Calculated properties

compound; space group; case; method; volume [Å³ per atom]
SnCa3F2; Cmcm; under 2 GPa; DFT-PBEsol; 21